DFT results

BEEF-vdW gives Se-site P (site 4 of 7) in TiSn3SSe7 (P3m1, trigonal) (sublattice concentration 1/28) (remark: doubtful: the moment doesn't fit the electron count, so bands are partly filled on this k-mesh) a net spin moment of the cell of 0.854 μB and a largest spin moment on one atom of 0.126 μB.
r²SCAN+D3(BJ) gives S-site As (site 2 of 2) in ScBi3S6 (R-3, rhombohedral) (sublattice concentration 1/24) a net spin moment of the cell of 1 μB and a largest spin moment on one atom of 0.414 μB.
WC gives a neutral Cu interstitial in BaInVF6 (P3m1) (27-atom cell) a net spin moment of the cell of 7 μB and a largest spin moment on one atom of 2.109 μB.
r2SCAN meta-GGA gives Cu-site Mn in Ru2NiCu (P4/mmm, tetragonal) (sublattice concentration 1/9) (remark: doubtful: the cells may be in different spin or electronic states, so their differences needn't come from the stated change) a net spin moment of the cell of 4.463 μB.
DFT-LDA predicts that Nb substituting for W in K2WO3S (P-1) (1 in 4) has a net spin moment of the cell of 1 μB and a largest spin moment on one atom of 0.503 μB.
DFT (PBEsol) gives neutral interstitial As in GaAl3As4 (Cm, monoclinic) (simulation box of 32 atoms) (remark: doubtful) a net spin moment of the cell of 0.095 μB and a largest spin moment on one atom of 0.027 μB.
DFT-LDA gives N-site C in SbN2F5 (Immm, orthorhombic) (sublattice concentration 1/8) a net spin moment of the cell of 1 μB and a largest spin moment on one atom of 0.743 μB.
DFT (PBEsol) gives a neutral Zn vacancy in Co3Zn (P-6m2, hexagonal) (simulation box of 36 atoms) (remark: doubtful) a net spin moment of the cell of 38.65 μB.
r²SCAN+D3(BJ) predicts that Se-site P in NbSeI3 (C2/c, monoclinic) (sublattice concentration 1/8) has a net spin moment of the cell of 1 μB and a largest spin moment on one atom of 0.343 μB.
HISS predicts that a neutral O interstitial defect in MgPt2Ni (P4/mmm, tetragonal) (simulation box of 32 atoms) has a net spin moment of the cell of 8.88 μB and a largest spin moment on one atom of 1.456 μB.
PBEsol+SOC predicts that F-site O in LaSF (Pnma, orthorhombic) (sublattice concentration 1/8) has a net spin moment of the cell of 0.997 μB, a largest spin moment on one atom of 0.316 μB and a largest orbital moment on one atom, in size of 0.003 μB.
DFT (PBEsol) predicts that Ag-site Re in chalcopyrite AgAlS2 (sublattice concentration 1/8) has a net spin moment of the cell of 2 μB.
HSE06 hybrid DFT predicts that Y substituting for Ca in Ca2LaAgF8 (I4/mmm) (1 in 4) (remark: doubtful) has a net spin moment of the cell of 0.000 μB and a largest spin moment on one atom of 0.000 μB.
r2SCAN meta-GGA gives a neutral N vacancy (site 1 of 3) in Ga6N5P (R3, rhombohedral) (simulation box of 24 atoms) a net spin moment of the cell of 1 μB and a largest spin moment on one atom of 0.088 μB.
HISS predicts that Sb-site Si (site 1 of 2) in Ba3Sb2O (Pbam, orthorhombic) (sublattice concentration 1/16) has a net spin moment of the cell of 1 μB and a largest spin moment on one atom of 0.292 μB.
DFT (PBEsol) predicts that a neutral P vacancy (site 3 of 5) in In2Al3P5 (Cm) (30-atom cell) (remark: doubtful) has a net spin moment of the cell of 0.210 μB and a largest spin moment on one atom of 0.012 μB.
DFT (PBEsol) predicts that Si-site Re in cubic perovskite SrSiO3 (sublattice concentration 1/8) has a net spin moment of the cell of 3 μB and a largest spin moment on one atom of 1.489 μB.
DFT (PBEsol) predicts that a neutral Tl vacancy in RbTlS5 (Cm, monoclinic) (simulation box of 28 atoms) has a net spin moment of the cell of 0.999 μB and a largest spin moment on one atom of 0.145 μB.
Hartree-Fock gives Si-site Ni in Ag2ZnSiO4 (Pc, monoclinic) (sublattice concentration 1/4) a net spin moment of the cell of 4 μB and a largest spin moment on one atom of 2.517 μB.
DFT (PBEsol) gives Y-site Ag in beta-Y2Si2O7 (16.7% Ag substitution) a net spin moment of the cell of 2 μB and a largest spin moment on one atom of 0.755 μB.
HSE06 hybrid DFT gives Ga-site Ta in zinc-blende GaSb (F-43m, cubic) (3.7% Ta substitution) a net spin moment of the cell of 2 μB and a largest spin moment on one atom of 1.189 μB.
HSE06 hybrid DFT gives a neutral Sr vacancy (site 2 of 2) in Sr3NbFe2O9 (P-3m1, trigonal) (simulation box of 45 atoms) a net spin moment of the cell of 25 μB and a largest spin moment on one atom of 3.932 μB.
r²SCAN+rVV10 predicts that Mo-site Rh in 3R-MoS2 (R3m, rhombohedral) (sublattice concentration 1/16) has a net spin moment of the cell of 3 μB and a largest spin moment on one atom of 0.606 μB.
r2SCAN meta-GGA gives Sr substituting for Eu in KEuPdO3 (C2/m) (1 in 6) (remark: doubtful: the cell isn't fully relaxed) a net spin moment of the cell of 30.33 μB and a largest spin moment on one atom of 6.120 μB.